Simulation summary

| Compound | Space group | Case | Functional | Remark | Isotropic ²⁷Al hyperfine coupling a [MHz] | Axial ²⁷Al hyperfine coupling b (A∥ = a + 2b) [MHz] |
|---|---|---|---|---|---|---|
| α-aluminium oxide | R-3c | Zn_Al, charge +1, spin 1, about C3 symmetry, nucleus: Al with 6 O at 1.84 to 1.99 Å, 1.99 Å from the atom with the most spin | r²SCAN on HSE06 geometries | the isotropic part lacks core polarization | -7.12 | 0.18 |